Simulation summary

Q: What does r2SCAN+rVV10 give for HfO2 + 18.8 at.% Fe (cation basis), orthorhombic Pbca, antipolar, with 4.69% of O sites empty to balance the dopant charge (fully relaxed, single Hf26Fe6O61 SQS)?
A: The effective coordination number of Fe is 5.1, the mean bond length of Fe is 2.004 Å, the effective coordination number of Hf is 6.6, the mean bond length of Hf is 2.123 Å, the effective coordination number of O is 3.3 and the mean bond length of O is 2.098 Å.

Q: What does r2SCAN+rVV10 give for P42/nmc-phase Hf0.5Zr0.5O2 whose cation sites are 18.8% Fe and whose O sites are 4.69% vacant, the vacancies compensating the dopant (fully relaxed, single Hf13Zr13Fe6O61 SQS) (remark: the tetragonal cell is distorted, and is tetragonal only on average)?
A: The effective coordination number of Fe is 4.7, the mean bond length of Fe is 1.964 Å, the effective coordination number of Hf is 6.7, the mean bond length of Hf is 2.134 Å, the effective coordination number of Zr is 6.5 and the mean bond length of Zr is 2.138 Å.

Task: estimate the r2SCAN+rVV10 result for the P21/c monoclinic phase of HfO2 with Fe dopants at 6.25% of cation sites and charge-neutralizing O vacancies at 1.56% of sites (fully relaxed, single Hf30Fe2O63 SQS).
Answer: effective coordination number of Fe 5.4, mean bond length of Fe 2.037 Å, effective coordination number of Hf 6.7, mean bond length of Hf 2.121 Å, effective coordination number of O 3.4 and mean bond length of O 2.118 Å

Q: What does r2SCAN+rVV10 give for iron-doped o-HfO2 (Pbcn), dopant content 12.5% of cation sites, compensating oxygen-vacancy content 3.12% of oxygen sites (fully relaxed, single Hf28Fe4O62 SQS)?
A: The effective coordination number of Fe is 5.0, the mean bond length of Fe is 1.974 Å, the effective coordination number of Hf is 5.7, the mean bond length of Hf is 2.075 Å, the effective coordination number of O is 2.9 and the mean bond length of O is 2.064 Å.